{"compound": "AlAu2InTi2", "space_group": "P-4m2", "method": "DFT-LDA", "remark": "doubtful", "harmonic mean of the directional hole effective masses [mₑ]": 0.997}
{"compound": "zinc blende MgSe", "space_group": "F-43m", "method": "GGA-PBEsol", "harmonic mean of the directional hole effective masses [mₑ]": 0.493}
{"compound": "Cs8SSeTe2", "space_group": "P2/m", "system": "using the Rb8SeSTe2 cell parameters", "method": "GGA-PBEsol", "remark": "doubtful", "harmonic mean of the directional hole effective masses [mₑ]": 1.573}
{"compound": "Cu2S4SiZn", "space_group": "Pmn21", "method": "GGA-PBEsol", "harmonic mean of the directional hole effective masses [mₑ]": 0.643}
{"compound": "CdF4Pb", "space_group": "P4/mmm", "system": "at 10 gigapascals", "method": "mBEEF", "harmonic mean of the directional hole effective masses [mₑ]": 2.290}
{"compound": "SrPbCl6", "space_group": "R-3m", "system": "on the lattice of SrPtCl6", "method": "DFT-LDA", "remark": "doubtful", "harmonic mean of the directional hole effective masses [mₑ]": 0.583}
{"compound": "C12H30I4N2", "space_group": "C2/m", "system": "at 1.5 gigapascals", "method": "HSE06 hybrid DFT", "remark": "doubtful", "harmonic mean of the directional hole effective masses [mₑ]": 4.319}
{"compound": "S", "space_group": "Cmcm", "system": "at 4.5 gigapascals", "method": "rev-vdW-DF2", "harmonic mean of the directional hole effective masses [mₑ]": 0.348}
{"compound": "In2O4Sr", "space_group": "Ama2", "system": "under biaxial strain of -0.75% in the (001) plane", "method": "r2SCAN-L", "harmonic mean of the directional hole effective masses [mₑ]": 1.247}
{"compound": "Al2Cu4In2S6SeTe", "space_group": "P1", "system": "at 1.5 gigapascals", "method": "r2SCAN meta-GGA", "harmonic mean of the directional hole effective masses [mₑ]": 0.482}
{"compound": "Cd5MgTe7Zn", "space_group": "R3m", "method": "optPBE-vdW", "harmonic mean of the directional hole effective masses [mₑ]": 0.200}
{"compound": "Li8O8SnZr", "space_group": "Amm2", "method": "r2SCAN meta-GGA", "remark": "doubtful", "harmonic mean of the directional hole effective masses [mₑ]": 5.689}
{"compound": "C2N2Te2Se", "space_group": "Pnma", "system": "at 1 GPa", "method": "DFT-LDA", "harmonic mean of the directional hole effective masses [mₑ]": 0.591}
{"compound": "Ba2Br6Sr", "space_group": "P-62m", "method": "r2SCAN+D3(BJ)", "harmonic mean of the directional hole effective masses [mₑ]": 1.069}
{"compound": "C14H10N4", "space_group": "P-1", "method": "rVV10", "remark": "doubtful", "harmonic mean of the directional hole effective masses [mₑ]": 2.774}
{"compound": "As7B6Sc", "space_group": "R3", "method": "GGA-PBEsol", "harmonic mean of the directional hole effective masses [mₑ]": 0.371, "polycrystalline shear modulus in the Voigt-Reuss-Hill approximation [GPa]": 47.05, "VRH-averaged elastic modulus E [GPa]": 123.7, "c11 [GPa]": 163.7, "c12 [GPa]": 75.51}
{"compound": "Hg2Mg3S4Se", "space_group": "I-4m2", "method": "GGA-PBEsol", "harmonic mean of the directional hole effective masses [mₑ]": 0.389, "polycrystalline shear modulus in the Voigt-Reuss-Hill approximation [GPa]": 16.28, "VRH-averaged elastic modulus E [GPa]": 44.56, "c11 [GPa]": 86.83, "c12 [GPa]": 36.17}
{"compound": "fcc Ar", "space_group": "Fm-3m", "system": "under biaxial strain of -0.8% in the (111) plane", "method": "GLLB-SC", "remark": "doubtful", "harmonic mean of the directional hole effective masses [mₑ]": 4.122}
{"compound": "ordered Bi2S1.5Te1.5", "space_group": "Cm", "system": "under biaxial strain of -1.5% in the (0001) plane", "method": "DFT-LDA", "harmonic mean of the directional hole effective masses [mₑ]": 0.336}
{"compound": "C25H23NS", "space_group": "C2", "method": "r2SCAN+D3(BJ)", "harmonic mean of the directional hole effective masses [mₑ]": 4.481}
{"compound": "AlB4P5", "space_group": "Imm2", "method": "BEEF-vdW", "remark": "doubtful", "harmonic mean of the directional hole effective masses [mₑ]": 0.384}
{"compound": "β-O2Te", "space_group": "Pbca", "system": "under biaxial strain of -3% in the (001) plane", "method": "r2SCAN+D3(BJ)", "harmonic mean of the directional hole effective masses [mₑ]": 0.814, "ΔE vs. the undeformed cell [meV/atom]": 7.962, "average in-plane normal stress (+ tensile, − compressive) [GPa]": -2.730}
{"compound": "C5H3BrN2O2", "space_group": "P1", "system": "at 4 gigapascals", "method": "r2SCAN+D3(BJ)-ATM+SOC", "remark": "doubtful", "harmonic mean of the directional hole effective masses [mₑ]": 2.046}
{"compound": "InAl3STe5", "space_group": "Cm", "system": "at 1.5 GPa", "method": "r2SCAN meta-GGA", "harmonic mean of the directional hole effective masses [mₑ]": 0.518}
{"compound": "Ge2Bi2Se5", "system": "sheet, +1% biaxial strain in its plane", "method": "HSE06 hybrid DFT", "harmonic mean of the directional hole effective masses [mₑ]": 0.997, "ΔE vs. the undeformed cell [meV/atom]": 1.561}
{"compound": "InLiTe2", "space_group": "I-42d", "system": "using the LiGaTe2 cell parameters", "method": "GGA-PBEsol", "harmonic mean of the directional hole effective masses [mₑ]": 0.321}
{"compound": "BaIn4O7", "space_group": "Pmmn", "method": "r2SCAN meta-GGA", "remark": "doubtful", "harmonic mean of the directional hole effective masses [mₑ]": 3.181}
{"compound": "CuI5Na4", "space_group": "R-3m", "method": "GGA-PBEsol", "harmonic mean of the directional hole effective masses [mₑ]": 1.270}
{"compound": "Mg5S4SnTe2", "space_group": "P3m1", "method": "MS0", "harmonic mean of the directional hole effective masses [mₑ]": 0.540}
{"compound": "Cu2S2SiTe", "space_group": "Imm2", "system": "using the Cu2GeS2Te cell parameters", "method": "GGA-PBEsol", "harmonic mean of the directional hole effective masses [mₑ]": 0.288, "polycrystalline shear modulus in the Voigt-Reuss-Hill approximation [GPa]": 33.23, "VRH-averaged elastic modulus E [GPa]": 85.36, "Poisson's ratio from the Hill-averaged bulk and shear moduli": 0.284, "longitudinal sound velocity v_l (polycrystalline) [km s⁻¹]": 4.851}
{"compound": "Al4CO4", "space_group": "Cmc21", "system": "+4.5% shear strain between [010] and [100]", "method": "LAK", "remark": "doubtful", "harmonic mean of the directional hole effective masses [mₑ]": 5.266}
{"compound": "CdMg3N2O", "space_group": "P4/mmm", "method": "HSE06 hybrid DFT", "remark": "doubtful", "harmonic mean of the directional hole effective masses [mₑ]": 1.069}